Simulation summary

According to DFT (PBE), NbZrSnO6 [No. 156] has a ΔHf of -2.40 eV/atom.
According to DFT-LDA, Cs2LiSbCl6 [No. 123] has a ΔHf of -1.71 eV/atom.